Computed values

A Ga$_{\mathrm{Al}}^{0}$ center (site 3 of 5) in triclinic GaAl$_{5}$P$_{6}$ in P1, triclinic (supercell of 48 atoms) was studied in r2SCAN0, where its calculated largest gap near E$_{F}$ equals 3.356 eV and its calculated E$_{LUMO}$ − E$_{HOMO}$ equals 3.356 eV.
Within DFT (r2SCAN), the (100) face of tetragonal NiZnAl$_{4}$ in I422, tetragonal (15.1 Å slab) is found to have a workfunction of 4.36 eV.
Within DFT-PBEsol, the (110) face of tetragonal Fe$_{3}$MnPtNi in P4mm, tetragonal (7.2 Å slab) (remark: doubtful) is found to have a net magnetic moment μ of 1.47 μB per atom.
A neutral Si vacancy in Zn2SiO4 in I-42d (28-atom cell, from the pure elements) was studied in DFT-PBEsol, where its formation enthalpy equals 14.66 eV.
An As$_{\mathrm{Ge}}$ center in orthorhombic GeSi$_{3}$ in Fmm2, orthorhombic (substituted fraction x = 1/8) was studied in MACE-MPA-0 (machine-learned potential), where its substitutional energy equals 0.09 eV.
Within DFT-PBE, the (110) surface of AuInSn2 in P4/mmm (9.7 Å film) (remark: doubtful: it includes the strain energy of another functional's geometry) is found to have a surface energy per unit area of 0.29 J/m².
Within DFT-PBEsol, a V$_{\mathrm{Nb}}^{0}$ center in A15 Nb$_{3}$Pt in Pm$\bar{3}$n, cubic (supercell of 32 atoms) is found to have a mean outward relaxation of the nearest neighbours around the defect of -0.032 angstrom and a displacement d$_{max}$ of the most displaced host atom of 0.104 angstrom.
Within DFT-PBEsol, a Te$_{\mathrm{i}}^{0}$ center in orthorhombic CsGdCdTe$_{3}$ in Cmcm, orthorhombic (supercell of 36 atoms) is found to have a displacement d$_{max}$ of the most displaced host atom of 1.344 angstrom.